{"formula": "rutile TiO₂", "sg": "#136", "case": "oxygen vacancy, charge +1, spin 1/2, about Cs symmetry, nucleus: Ti with 6 O at 1.91 to 1.99 Å, 3.51 Å from the atom with the most spin", "xc": "DFT-HSE06", "remark": "not checked against measurements; the defect's images may have set the spin's place; its structure isn't quite that of the measured centre; the sign means little, as η is near 1", "quadrupole coupling constant eQV_zz/h for titanium-47 [MHz]": -13.3, "η": 0.93}